Computed values

Q: What does r²SCAN and r²SCAN+rVV10 give for AlInZnTe3Se (space group P1)?
A: The εs is 11.

Q: What does r2SCAN give for thallium zinc phosphate (space group P21)?
A: The εs is 13.

Task: estimate the r2SCAN result for the aluminum tin sulfide Al2Sn2S5 (space group Pna21).
Answer: εs 20

Q: What does r2SCAN give for CdSO4·H2O (space group P21/c)?
A: The εs is 7.